DFT results

Formula & Case & Theory & Remark & pre-modification mean ICOHP of the Ge-Ge back bonds that survive, at surface Ge that becomes bonded to 1 added Cl [eV] & ICOHP_avg,after of retained Ge–Ge back bonds for surface Ge coordinated by 1 added Cl [eV] \\
\hline
Ge(110), with one H on each top Ge atom, after adsorbing 1.5 HCl per nm² & 1.36 nm² cell & r2SCAN+rVV10 & a rebuilt layer, which a real surface needn't reach; from a provisional projection & -5.32 & -5.36 \\